DFT results

1. Zr–O bond rupture upon OH⁻ attack on the Zr-silicate model compound Zr(OH)₃-OSi(OH)₃ in aqueous media, explicit solvation by 3 extra waters, 1 molar etchant, hydrolytic mechanism: LC-ωPBE-D3(BJ)/SMD//B3LYP-D4 (remark: this method missed its lab check; the change with temperature is unreliable; the metal has fewer neighbors than in many solids, so may react far more easily than its film; the metal may hold too few waters; ωB97M-V's barriers on metals are below measured ones; forms with a further bridge, which can be much lower, were left out) log10 k (Eyring, per bond, k in s⁻¹, 80 °C, 1 M etchant) 5.7
2. isolated neutral Li–Fe atom pair, lowest electronic state found, relative to the separated-atom limit: scalar-relativistic r2SCAN (remark: not checked against measurements) two-body interaction energy at 0.07 Å separation 9739.1 eV, two-body interaction energy at 0.1 Å separation 5734.4 eV, two-body interaction energy at 0.125 Å separation 4027.8 eV, two-body interaction energy at 0.15 Å separation 2968.8 eV, two-body interaction energy at 0.2 Å separation 1744.4 eV, two-body interaction energy at 0.25 Å separation 1085.9 eV